Crystal; Symmetry; Case; Theory; Theoretical electronic band gap [eV]
NbZr3O8; P-4m2; -3% biaxial strain in the (001) plane; DFT (PBE); 0.00